## B4 ZnO, substitutional lead on the zinc site, charge +1, spin 1/2, about C3v symmetry, nucleus: Zn with 4 O at 1.95 to 2.00 Å, 3.32 Å from the atom with the most spin, mean of 3 alike
HSE06 hybrid DFT results
quadrupole coupling constant of ⁶⁷Zn: 10.3 MHz
electric field gradient asymmetry parameter: 0.32
integrated spin magnetization in the atom's Voronoi volume: 0.001 electrons